Simulation summary

Formula & Space group & Method & Remark & Static dielectric constant \\
\hline
InSb$_2$GaAlAs$_5$ & Cm & DFT (r2SCAN) & doubtful & 20.6 \\
Na2Li3InO4 & C2 & DFT (r2SCAN) & - & 8.1 \\